CoGa₂Sc₆ in P-62m was studied in DFT-r2SCAN, where its unscreened Drude plasma energy equals 2.67 eV, its lowest bare plasma energy over all polarisations equals 1.64 eV, its lowest plasmon frequency equals 13.86 eV, its absorptance averaged over the solar spectrum in the opaque limit equals 48 %, its daylight transmission at 10 nm thickness equals 31 % and its hyperbolic window width equals 0.00 eV.
Within r²SCAN+rVV10, Ca₅Se₆Y in C2/m is found to have an unscreened Drude plasma energy of 2.85 eV, a lowest plasmon frequency of 1.23 eV, an above-plasmon transparency window width of 2.36 eV, an absorptance averaged over the solar spectrum in the opaque limit of 73 %, a daylight transmission at 10 nm thickness of 94 % and a hyperbolic window width of 0.00 eV.
CaIn₉Sc₂ in P4/mmm was studied in DFT-r2SCAN, where its unscreened Drude plasma energy equals 5.63 eV, its lowest plasmon frequency equals 11.95 eV, its localized surface plasmon resonance quality factor −ε_1/ε_2 at 633 nm equals 0.82, its absorptance averaged over the solar spectrum in the opaque limit equals 27 %, its daylight transmission at 10 nm thickness equals 19 % and its hyperbolic window width equals 0.00 eV.
Within DFT-r2SCAN, La8Ga2Al in C2/m is found to have an unscreened Drude plasma energy of 2.33 eV, a lowest bare plasma energy over all polarisations of 1.86 eV, a lowest plasmon frequency of 10.62 eV, a localized surface plasmon resonance quality factor −ε_1/ε_2 at 633 nm of 0.32, an absorptance averaged over the solar spectrum in the opaque limit of 33 % and a daylight transmission at 10 nm thickness of 18 %.
Ba₃Cu₃Zn₈ in Immm was studied in DFT-r2SCAN, where its unscreened Drude plasma energy equals 3.90 eV, its lowest bare plasma energy over all polarisations equals 2.87 eV, its lowest plasmon frequency equals 9.57 eV, its localized surface plasmon resonance quality factor −ε_1/ε_2 at 633 nm equals 0.48, its absorptance averaged over the solar spectrum in the opaque limit equals 39 % and its daylight transmission at 10 nm thickness equals 35 %.
Within DFT-r2SCAN, AlCaGa₂Zn in I-4m2 is found to have an unscreened Drude plasma energy of 5.04 eV, a lowest bare plasma energy over all polarisations of 3.39 eV, a lowest plasmon frequency of 13.69 eV, an absorptance averaged over the solar spectrum in the opaque limit of 44 %, a daylight transmission at 10 nm thickness of 15 % and a hyperbolic window width of 0.38 eV.
Within r²SCAN+rVV10, anti-Th3P4-type As₃Pr₄ is found to have an unscreened Drude plasma energy of 2.45 eV, a lowest plasmon frequency of 14.85 eV, an absorptance averaged over the solar spectrum in the opaque limit of 56 %, a daylight transmission at 10 nm thickness of 41 % and an average imaginary part of the interband relative permittivity (800–2500 nm) of 18.
Within DFT-r2SCAN, AsP₃S₂Y₆ in C2/m is found to have an unscreened Drude plasma energy of 4.35 eV, a lowest bare plasma energy over all polarisations of 4.24 eV, a lowest plasmon frequency of 1.43 eV, an above-plasmon transparency window width of 0.20 eV, an absorptance averaged over the solar spectrum in the opaque limit of 59 % and a daylight transmission at 10 nm thickness of 63 %.
Within DFT-r2SCAN, Nb₃Rh₂V₃ in R32 is found to have an unscreened Drude plasma energy of 3.63 eV, a lowest plasmon frequency of 10.64 eV, a localized surface plasmon resonance quality factor −ε_1/ε_2 at 633 nm of 0.24, an absorptance averaged over the solar spectrum in the opaque limit of 32 %, a daylight transmission at 10 nm thickness of 11 % and a hyperbolic window width of 0.00 eV.
B₄Rh₄Y in P4₂/n was studied in DFT-r2SCAN, where its unscreened Drude plasma energy equals 2.37 eV, its lowest bare plasma energy over all polarisations equals 1.89 eV, its lowest plasmon frequency equals 20.52 eV, its absorptance averaged over the solar spectrum in the opaque limit equals 48 %, its daylight transmission at 10 nm thickness equals 23 % and its hyperbolic window width equals 0.00 eV.
RhSbSc in Pnma was studied in DFT-r2SCAN, where its unscreened Drude plasma energy equals 3.40 eV, its lowest bare plasma energy over all polarisations equals 2.56 eV, its lowest plasmon frequency equals 17.47 eV, its absorptance averaged over the solar spectrum in the opaque limit equals 52 %, its daylight transmission at 10 nm thickness equals 29 % and its hyperbolic window width equals 0.00 eV.
Ti8N5 in P-4m2 was studied in DFT-r2SCAN, where its unscreened Drude plasma energy equals 2.84 eV, its lowest plasmon frequency equals 14.74 eV, its localized surface plasmon resonance quality factor −ε_1/ε_2 at 633 nm equals 0.24, its absorptance averaged over the solar spectrum in the opaque limit equals 41 %, its daylight transmission at 10 nm thickness equals 27 % and its hyperbolic window width equals 0.00 eV.
Within DFT-r2SCAN, AuHfNb₂ in P4mm is found to have an unscreened Drude plasma energy of 4.57 eV, a lowest bare plasma energy over all polarisations of 4.33 eV, a lowest plasmon frequency of 13.76 eV, a localized surface plasmon resonance quality factor −ε_1/ε_2 at 633 nm of 0.25, an absorptance averaged over the solar spectrum in the opaque limit of 37 % and a daylight transmission at 10 nm thickness of 22 %.
Within DFT-r2SCAN, AgGa₂In in P2₁/m is found to have an unscreened Drude plasma energy of 7.44 eV, a lowest bare plasma energy over all polarisations of 6.83 eV, a lowest plasmon frequency of 12.21 eV, a localized surface plasmon resonance quality factor −ε_1/ε_2 at 633 nm of 0.84, an absorptance averaged over the solar spectrum in the opaque limit of 21 % and a daylight transmission at 10 nm thickness of 13 %.
Within DFT-r2SCAN, Bi₃Rh₂ in R-3c is found to have an unscreened Drude plasma energy of 2.62 eV, a lowest bare plasma energy over all polarisations of 2.21 eV, a lowest plasmon frequency of 14.74 eV, a localized surface plasmon resonance quality factor −ε_1/ε_2 at 633 nm of 0.10, an absorptance averaged over the solar spectrum in the opaque limit of 39 % and a daylight transmission at 10 nm thickness of 22 %.
Within DFT-r2SCAN, Li2Tl in Cmcm is found to have an unscreened Drude plasma energy of 5.66 eV, a lowest bare plasma energy over all polarisations of 4.68 eV, a lowest plasmon frequency of 10.38 eV, a localized surface plasmon resonance quality factor −ε_1/ε_2 at 633 nm of 0.55, an absorptance averaged over the solar spectrum in the opaque limit of 37 % and a daylight transmission at 10 nm thickness of 35 %.